Simulation summary

Pd8SnGe (C2/m) by BEEF-vdW → density of states N(E) averaged over approximately EF ± 0.2 eV 0.442 states/eV per atom